Within PBEsol, Lu substituting for Ba in cubic BaF2 (Fm-3m) (1 in 8) is found to have a substitution energy of 1.95 eV.

Within PBEsol, the (100) facet of Pt₇MnGe₂ (I4/mmm, No. 139) (5.9 Å film) is found to have a surface energy γ of 1.87 J/m^2.